DFT results

We ran r2SCAN on RaHfN₂ (Pbca) and found that its rigidity modulus is 37 GPa and its tensile modulus is 95 GPa.

We ran r2SCAN on MnAs₃ (Im3̄) and found that its rigidity modulus is 41 GPa and its tensile modulus is 89 GPa.

When NbSn₂ (Fddd) is calculated with r2SCAN, the rigidity modulus is 49 GPa and the tensile modulus is 128 GPa.

We ran r2SCAN on RbCr3O5 (P21/m) and found that its rigidity modulus is 70 GPa and its tensile modulus is 176 GPa.